Simulation summary

formula	symmetry	functional	crystal density [g/cm³]	energy above the convex hull of competing phases [meV per atom]	cohesive energy [eV/atom]	density of states at the Fermi energy [per eV per atom]
Cs3U3Se2S4	C2/m	PBE	6.27	3	4.51	1.06